DFT results

crystal  case  method  remark  harmonic wavenumber [cm-1]
(101)-oriented alpha-cristobalite SiO2 with 4.9 Q3 Si-OH surface sites per nm²  band of the bend of OH bonded to Hf and Si (one mode per cell) at the reacting site before the step O-HfCl3* + MeOH → O-HfCl2(OMe)* + HCl (earlier: HfCl4 binds at O-H and loses Cl as HCl), cell area 1.6 nm²  rev-vdW-DF2  such values missed their lab check in r2SCAN+rVV10  1118